Computed values

Crystal; Symmetry; Case; Theory; Remark; Result
(10-10) InMgCa surface; P-62m; 20.7 Å thick; r2SCAN; doubtful; DOS near E_F (about ±0.2 eV) 0.557 states/eV per atom
Sb2Si3S9; P63/m; -; PET-MAD-S 1.6 (machine-learned potential); -; "arithmetic mean of the Voigt and Reuss shear moduli 12.88 GPa; isotropic Young's modulus in the Voigt–Reuss–Hill (VRH) scheme 31.21 GPa; stiffness matrix element C11 50.12 GPa; stiffness matrix element C12 11.88 GPa; stiffness matrix element C13 9.64 GPa; stiffness matrix element C33 18.65 GPa"
VMoSe₂Te₂; Pm; atomically thin sheet, 2-layer stack; r2SCAN+rVV10; doubtful; vacuum work function 5.3 eV
K2Te3; Pnma; Sr substituting for K, 1 in 16; r2SCAN; -; "a-axis length 16.26 angstrom; b lattice parameter 10.04 angstrom; lattice parameter c 4.735 angstrom; doped-site bond distance d_avg, averaged over the 8 nearest neighbours 3.535 angstrom; ΔV_atom/V_atom -0.506 %"
Ta₃Hf₂Si₄; P2₁/c; neutral missing Si atom (v_Si) (next to 4 Hf, 1 Si and 4 Ta), pure-element reservoirs, 36-atom supercell; r2SCAN; -; defect formation enthalpy ΔH_f 2.6 eV
NaPSe3; C2/m; (110) surface, 12.0 Å film; HSE06; -; "mean NN distance 2.329 angstrom; slab thickness d between the centres of the outermost atoms 10.57 angstrom; shortest interatomic distance d_min 2.117 angstrom"
GaZn₂Ag; P4/mmm; -; HISS; -; calculated E_gap 0.0 eV
TaSb; P2₁3; -; mBEEF; -; DOS near E_F (about ±0.4 eV) 0.651 states/eV per atom
In3AlN4; Pmn21; neutral N vacancy (site 3 of 4), 32-atom cell, from the pure elements; PBEsol; -; defect formation enthalpy ΔH_f 1.4 eV
Nb3Mo2CrC5N; Cm; -; HSE06; "not the ground state; doubtful: the cell isn't fully relaxed"; calculated E_gap 0.0 eV
EuSeS; Cm; -; PET-OMat-S (machine-learned potential); -; formation energy -1.3 eV atom⁻¹
HfV2O7; Pa-3; H substituting for O (next to 2 V), 1 in 28; DD-r2SCANH; -; "calculated occupied-unoccupied gap 2.866 eV; total magnetization of the cell 1 μB; maximum spin magnetic moment on a single atom 0.454 μB"
ordered LaNiGe₀.₅Si₀.₅; P-6m2; -; HISS; -; calculated E_gap 0.0 eV
InCdRbI₆; P312; -; HSE06; -; directionally averaged hole effective mass (harmonic mean) 1.173 mₑ
Ga₄AgCuVZr; Pmm2; -; HSE06; doubtful: the cells may be in different spin or electronic states, so their differences needn't come from the stated change; volume per atom 16 Å^3/atom
CaPdIn2; Cmcm; (001) surface, 15.5 Å film; vdW-DF2; doubtful: it includes the strain energy of another functional's geometry; surface formation energy 0.6 J m-2
ZnRuZr₂; P4/mmm; -; PBEsol; -; formation energy -0.4 eV atom⁻¹
Sc2CoAs; Amm2; Zn substituting for As, 1 in 6; r2SCAN; -; substitutional energy 2.5 eV
(10-10) Fe₃As surface; P6₃/mmc; 4.3 Å thick; mBEEF; doubtful: it includes the strain energy of another functional's geometry; surface formation energy 0.8 J m-2
(010) RuPrSi₂ surface; P2₁/m; 4.1 Å thick; vdW-DF2; doubtful: it includes the strain energy of another functional's geometry; surface formation energy 0.9 J m-2
Ag₃Pt; Pm-3m; Pd atom occupying a Pt lattice site (Pd_Pt), 1 in every 8 substituted; HSE06; -; DOS near E_F (about ±0.4 eV) 0.230 states/eV per atom
VSn2; P6422; (0001) surface, 7.3 Å film; HSEsol; -; net magnetic moment μ 1.0 μB/atom
ZnPd₆Co; P4/mmm; neutral missing Zn atom (v_Zn), 32-atom supercell; r2SCAN; doubtful; total magnetization of the cell 14.37 μB
YPdAuIn; F-43m; (110) surface, 7.2 Å film; vdW-DF3-opt2; -; vacuum work function 4.0 eV
PdZrMg; P31m; -; MN15-L; -; DOS near E_F (about ±0.4 eV) 0.902 states/eV per atom
Zr₄Hf₄CN₇; Cm; neutral missing Zr atom (v_Zr) (site 3 of 4), pure-element reservoirs, 48-atom supercell; PBEsol; -; defect formation enthalpy ΔH_f 3.3 eV
(100) Mn₂YGeSi surface; I4mm; 7.7 Å thick; HSE06; doubtful: it includes the strain energy of another functional's geometry; surface formation energy 1.6 J m-2
(110) WTi surface; Cmme; 6.4 Å thick; PET-OMAD-S (machine-learned potential); -; surface formation energy 2.8 J m-2
(001) PdIrSr₄ surface; C2/c; 12.8 Å thick; r2SCAN; -; vacuum work function 2.5 eV
ordered Sr₃Al₀.₅Ga₀.₅O; Fm-3m; -; PBEsol; -; formation energy -1.2 eV atom⁻¹
ordered InP₀.₁₂₅As₀.₈₇₅; R3m; Zn atom occupying an In lattice site (Zn_In) (site 8 of 8), dopant: Zn, 4.17%; HSE06; doubtful: the cell isn't fully relaxed; "calculated width of the largest electronic gap close to E_F 0.447 eV; calculated occupied-unoccupied gap 0.000 eV"
TiNb₂C₃; C2/m; O atom occupying a C lattice site (O_C) (site 1 of 2), 1 in every 18 substituted; HISS; -; DOS near E_F (about ±0.4 eV) 0.216 states/eV per atom